DFT results

Compound & Symmetry & System & Functional & Remark & Result \\
\hline
nitrogen adatom layer on the aluminum-terminated RuAl(100) surface & - & supercell area of 1.07 nm² & rev-vdW-DF2 & - & work function Φ at 0.9 nm⁻² 3.62 eV; mean atoms-in-molecules (Bader) net charge per adsorbate at 0.9 per square nanometre -2.19 e; work function Φ at 11.2 nm⁻² 4.31 eV; mean atoms-in-molecules (Bader) net charge per adsorbate at 11.2 per square nanometre -2.01 e \\
added Ru atom in a-In2O3 & - & Fermi level in the centre of the gap & r2SCAN+rVV10 on r2SCAN geometries & not checked against measurements; a learned potential made the glass; charge or spin leaves the guest in some cells; an electronic state is unsure & equilibrium charge state 4 e \\
unimolecular gas-phase decomposition of ZrCl3(OCH2CF3) to ZrCl3 + OCH2CF3 & - & - & PBE0-D3(BJ)//ωB97X-D3(BJ) & not checked against measurements & bond dissociation energy at 0 K 4.83 eV \\
ZnInGaO4 & R3m & Ca on In's site, ordered model, charge -1, no free-carrier scattering, 1e20 defects/cm³ & HSE06 (partly with r2SCAN force constants) + T-matrix and Boltzmann transport & the same calculation in r2SCAN missed its lab check on dopants that give free carriers; the defect's scattering is probably a little low; the real, disordered material conducts heat much less well & average inverse phonon lifetime due to defects at 0.5 THz 0.0099 ns⁻¹; average inverse phonon lifetime due to defects at 1 THz 0.14 ns⁻¹; average inverse phonon lifetime due to defects at 1.5 THz 0.69 ns⁻¹; average inverse phonon lifetime due to defects at 2 THz 1.9 ns⁻¹; average inverse phonon lifetime due to defects at 3 THz 30 ns⁻¹; average inverse phonon lifetime due to defects at 4 THz 21 ns⁻¹ \\
amorphous HfO2 with 6.7 OH per nm² & - & reaction butanal → C4H7O* + H* (as an enolate), 1.19 nm² cell & HSE06-D3(BJ)//r2SCAN+rVV10 & not checked against measurements; one patch of a glass that a learned potential made & annealed-surface reaction energy, separated reactants to adsorbed products -1.02 eV \\
thermal ALD of Al3Ta on Al-terminated Al3Ta(110) from Ta((CH3)3CN)(N(CH3)2)3, then Al(CH3)2Cl, then H2 & - & doses: 10 Pa for 2 s then 100 Pa for 10 s then 100 Pa for 10 s, with 5 s purges & a mean-field microkinetic model on optB88-vdW//rev-vdW-DF2 (worse than guessing on published processes) & this model missed its lab check; growth from the precursor alone may be false; the model has no sink for the precursor's carbon, so any that stays limits growth; no growth of Al3Ta, with solid TaC favoured; that may be false, as this functional puts deposition too far uphill; the precursor alone deposits more if its residues can form a compound; not yet steady & net Al gain per ALD cycle at a substrate temperature of 400 °C 0.00 atoms/nm²; net Ta gain per ALD cycle at a substrate temperature of 400 °C 0.00 atoms/nm² \\
B4 ZnO & - & F_{O}-Cu_{Zn}, charge +1, spin 1/2, about Cs symmetry, nucleus: Zn with 4 O at 1.96 to 2.00 Å, 3.1 Å from the atom with the most spin, mean of 2 alike & DD-PBE0 on HSE06 geometries & - & zinc-67 nuclear quadrupole coupling constant (NQCC) 4.71 MHz; net spin within the atom's Voronoi cell 0.001 electrons \\
Al(CH3)2Cl adsorbed on the Al-terminated Al3Ti(110) surface & - & - & rev-vdW-DF2 & this method missed its lab check; an adsorbate has partly split; some starts fell apart, so it may be short-lived & surface binding energy of the adsorbate, E_b (negative if bound) -1.05 eV; formation energy referenced to solid Al and gas-phase CH4, HCl and H2 -0.90 eV \\
single Co adatom on the Ru(0001) surface whose outermost layer is one-quarter Si & - & - & DFT (PBEsol) & the added element's arrangement is assumed & adatom–surface-atom exchange energy -0.622 eV \\
Al/Ir-terminated IrAl(110) with adsorbed B2 & - & - & RPBE//rev-vdW-DF2 & the same calculation in rev-vdW-DF2 missed its lab check & ΔE_form (ref. BH3(g) and H2(g)) -0.62 eV \\
Hf0.5Zr0.5O2/SiO2 on a (001)-oriented silicon substrate & - & O atom (bonded to 2 Si at 1.64 Å with an angle of 164°; 2.4 Å into the amorphous SiO2 from the Si/SiO2 interface at the channel's upper face) in a stack & r2SCAN ΔSCF on HSE06 geometries & atoms' shifts narrowly missed their lab check; one small model of the interface & O 1s CLS (ref. mean BE inside a-SiO2 on the upper channel surface) 0.09 eV \\
cubic Mo3Al & Pm-3n, No. 223 & 0.2 at% Mo above stoichiometry & PBEsol + transition-state theory with r2SCAN vibrations & the same calculation in r2SCAN missed its lab check on diffusion in compounds; a lower path may exist & diffusion activation energy Q of Mo for net transport, not tracer diffusion, at 300 °C 5.14 eV; log₁₀(D / cm² s⁻¹) for net Mo transport at 100 °C (non-tracer) -69.3; log₁₀(D / cm² s⁻¹) for net Mo transport at 300 °C (non-tracer) -45.1; log₁₀(D / cm² s⁻¹) for net Mo transport at 400 °C (non-tracer) -38.4 \\
the reaction NH3* → NH2* + H* on Mo(110) precovered with 7.1 NH per nm² & - & 1.12 nm² cell & rev-vdW-DF2 & this method missed its lab check on clean surfaces' barriers; the layer has a lower arrangement that the search missed; counts from the reactant's rearranged layer; the search may have missed a lower arrangement of the layer & activation barrier for the back reaction starting from separately adsorbed products 1.48 eV; difference in gas-referenced transition-state energy between the covered and clean surfaces (covered − clean) 0.26 eV \\
the reaction CNH2* → NH2* + C* on Rh(111) & - & - & harmonic transition-state theory on optB88-vdW//rev-vdW-DF2 & the same calculation in rev-vdW-DF2 missed its lab check on barriers & log10 k_f(200 °C) in s⁻¹ -6.4; log10 k_f(300 °C) in s⁻¹ -3.2; log10 k_f(400 °C) in s⁻¹ -0.9; log10 of the reverse reaction rate per site in s⁻¹ at unit coverages and 300 °C 1.1 \\
Al2O3 on InGaZn4O7 (both amorphous) & - & O atom (bonded to 1 H at 0.98 Å and 2 Al at 1.82 to 1.91 Å; bonded to the added H; 1.8 Å into the amorphous Al2O3 from the interface) at an O vacancy with added 2 H (charge +4; 1.6 Å into the amorphous Al2O3 from the interface) in a stack & PBEsol ΔSCF on HSE06 geometries & atoms' shifts narrowly missed their lab check; one small model of the interface; includes a wider rearrangement of the stack; atoms move off their sites; the passivant doesn't stay bonded at the defect & O 1s core-level shift relative to the same atom in the defect-free structure 3.95 eV; O 1s initial-state shift referenced to the same atom without the defect 3.73 eV; final-state relaxation contribution to the O 1s BE shift vs. the same atom with no defect 0.22 eV \\
gaseous GeCl3(StBu)⁻ & - & doublet, anion of: (tert-butanethiolato)trichlorogermane & ωB97X-D3(BJ) & - & zero-point energy 3.477 eV \\
reaction of RhCl(CO)2 with H2O2 to form Rh(OOH)(CO)2 and HCl in the gas phase & - & - & transition-state theory with Eckart tunneling on ωB97M-V//ωB97X-D3(BJ) & this method missed its lab check on rates & log₁₀ of the second-order rate constant (cm³ molecule⁻¹ s⁻¹) in the infinite-pressure limit at 100 °C -16.9; log₁₀ of the second-order rate constant (cm³ molecule⁻¹ s⁻¹) in the infinite-pressure limit at 200 °C -16.4; log₁₀ of the second-order rate constant (cm³ molecule⁻¹ s⁻¹) in the infinite-pressure limit at 300 °C -16.0; log₁₀ of the second-order rate constant (cm³ molecule⁻¹ s⁻¹) in the infinite-pressure limit at 400 °C -15.7 \\
Cu(H2O)4+ + C2H3N3 = Cu(C2H3N3)(H2O)2+ + 2 H2O (in water) & - & ligand, in any protonation state: 1,2,3-triazole & r2SCAN-D4/SMD//B3LYP-D4 with no outer waters & the same calculation in ωB97M-V/SMD missed its lab check; the method's mean absolute error on like measurements is 8.8 log units & log10 of the stability constant at 25 °C 7.1 \\
GaAs (F-43m) with a substitutional aluminum concentration of 1.4×10²¹ cm⁻³ (6.25% of the gallium sublattice) & - & periodic dopants in charge state q = 0, undoped lattice parameters from r2SCAN, w/o SOC & HSE06 on r2SCAN geometries & not checked against measurements & energy separation of the L valley from the lowest conduction band minimum in the undoped crystal 0.414 eV; dopant-induced change in the L-valley offset from the conduction band edge -0.030 eV \\
amorphous indium-gallium oxide (3:1 In:Ga) & - & Ga atom (bonded to 5 O; 2.96 Å from the defect) at an O vacancy (charge 0; the missing O was bonded to 2 In and 1 Ga; nearest metals Ga at 1.6 Å, In at 2.0 Å, In at 2.2 Å, Ga at 3.0 Å and In at 3.5 Å) & LAK on r2SCAN geometries & such values missed their lab check; a learned potential made the glass & NQCC C_Q for Ga-71 11.9 MHz \\
gaseous TiCl(NMe2)⁻ & - & doublet, anion of: chloro(dimethylamido)titanium & ωB97X-D3(BJ) & a ground state's spin is unsure & zero-point energy 2.216 eV \\
CHCHC* → CHCC* + H* on C49 TiSi2(021) (Si-terminated, a < c < b setting) & - & - & r2SCAN+rVV10//rev-vdW-DF2 & not checked against measurements & reaction energy with each species adsorbed separately 0.39 eV \\
aqueous cleavage of the Si-As bond of SiH2(OH)-AsH2 (a cluster model of arsenic-doped silicon) by F⁻ & - & with 3 extra explicit water molecules and 1 M etchant, via an associative route & r2SCAN-D4/SMD//B3LYP-D4 & this method missed its lab check & reactant-complex free energy at 25 °C, referenced to the free reactants 15.7 kJ mol⁻¹; free energy of the Si–F bond-forming transition state TS1 relative to the isolated reactants at 25 °C 39.2 kJ mol⁻¹; ΔG of the first intermediate (adduct) vs. separated reactants at 25 °C 22.5 kJ mol⁻¹; ΔG(isolated reactants → transition state 2) for cleavage of the Si–As bond at 25 °C 30.1 kJ mol⁻¹; relative free energy of the bond-cleaved second intermediate bearing a new group on its center (25 °C, sum of isolated reactants set to zero) 16.9 kJ mol⁻¹; free energy of the H-transfer transition state TS3 relative to the isolated reactants at 25 °C 12.4 kJ mol⁻¹ \\
Σ85 (13 1 0)[001] symmetric tilt grain boundary in bcc W & - & - & r2SCAN + Landauer transport & this method missed its lab check; may not be converged & area-specific resistance 0.399 fΩ m²; ⟨R⟩, average electron reflection probability 26.0 %; Landauer–Büttiker conductance per unit area 0.6529 ×10¹⁵ S/m² \\
methylated amorphous SiO2 (a model of SiOCH), with 2.8 Si-CH3 and 1.4 OH per nm², carrying the product of O-H* + Ru(dmbd)(CO)3 → O-Ru(CO)3(dmbd·H)* & - & reaction Ru(CO)3(dmbd·H)* + H2 → Ru(CO)2(dmbd·H)(H2)* + CO, 10 Pa gas pressure, 1.45 nm² cell & transition-state theory on r2SCAN+rVV10 & not checked against measurements; one patch of a glass that a learned potential made; the ligand could probably leave far faster unaided; the saddle may be that of another motion; the slab may have a lower form; with estimated vibrations & log₁₀ of the net reaction rate per surface site (s⁻¹) at 150 °C, side reactions ignored -13.8; log₁₀ of the net reaction rate per surface site (s⁻¹) at 250 °C, side reactions ignored -10.4; log₁₀ of the net reaction rate per surface site (s⁻¹) at 350 °C, side reactions ignored -8.1; log₁₀ of the net reaction rate per surface site (s⁻¹) at 450 °C, side reactions ignored -6.5 \\
Zn,O-codoped wurtzite Al0.75Sc0.25N with 4.17% of the cation sites occupied by Zn and 4.17% of the anion sites by O & - & zero external stress, random alloy modelled by one Al34Sc12Zn2N46O2 SQS, no domain walls & r2SCAN meta-GGA & the same calculation in r2SCAN+rVV10 missed its lab check & piezoelectric strain constant d33 14.0 pm/V; piezoelectric strain constant d31 -5.3 pm/V; piezoelectric strain constant d15 -2.7 pm/V; effective piezoelectric coefficient d33,f of a clamped film along c 8.73 pm/V \\
HBr on anatase TiO2(101) fluorinated to 5.2 nm⁻² terminal F plus 5.2 nm⁻² bridging F & - & not dissociated, surface concentration 0.86E14 cm-2 & rev-vdW-DF2//r2SCAN+rVV10 & not checked against measurements & adsorption energy, negative when adsorption is favourable -0.16 eV \\
Si(001)-(2×1) surface terminated with hydrogen except at the reaction site & - & band of the antisymmetric Ge-H stretch of GeH3 bonded to Si (4 modes per cell) at the reacting site after the step Ge2H6(g) → GeH3* + GeH3* (at the two atoms of one dimer (bare Si and bare Si)), 2.4 nm² surface cell & rev-vdW-DF2 & not checked against measurements; the product may have lower forms & integrated IR absorption intensity per cell, polarised along the surface normal 15 km/mol \\
complex of Ti(SiCl3)F3 with HF resulting from gas-phase silyl group transfer between TiF4 and SiHCl3 & - & S = 0 & ωB97X-D3(BJ) & - & length of the Ti–F bond that is cleaved in the reaction 2.26 Å; Mayer bond order (MBO) of the Ti–F bond cleaved during the reaction 0.25; length of the H–Si bond that is cleaved in the reaction 2.70 Å; Mayer bond order (MBO) of the H–Si bond cleaved during the reaction 0.00; Ti-Si internuclear distance for the bond formed in going from reactants to products 2.57 Å; MBO of the Ti–Si bond that forms in the reaction 0.90 \\
a C dangling bond (backed by three Si, a C adatom over a second-layer C) with added H near the interface of SiO2 on the polar faces of 4H-SiC (model 2) & - & 0.4 Å into the amorphous SiO2 from interface 1, the Si face, (0001), of 4H-SiC against SiO2 & r2SCAN meta-GGA & one site in one model; a lower structure may be missing; the same calculation in HSE06 missed its lab check & ΔE_pass (molecular H2 reference, E_F at 4H-SiC midgap, negative if exothermic) -1.53 eV \\
bare Co(0001) & - & surface Co atom (bonded to 9 Co, and to Al of the adsorbate; level with the adsorbate-free surface's top heavy atom; one of 3 alike) beside reacted AlMe3 (split into CH3Al (on Co) and 2 × CH3 (on Co)), coverage 1.19 per nm² & r2SCAN ΔSCF on r2SCAN+rVV10 geometries & its lab check passed, but had no case like this; its calibration, in a metal, may not carry over; other products may be lower; about the mean of a spin-split line & binding energy of the Co 2p3/2 photoemission line (zero at the Fermi level, calibrated using one measured line) 778.37 eV \\
tetragonal Al3Zr & I4/mmm, No. 139 & Al_{i}, D0_23 structure & DFT (PBEsol) & the same calculation in r2SCAN missed its lab check on diffusion in compounds; a lower path may exist & migration barrier along c 1.35 eV; Q∥c (formation plus migration), stoichiometric crystal at 300 °C 3.72 eV \\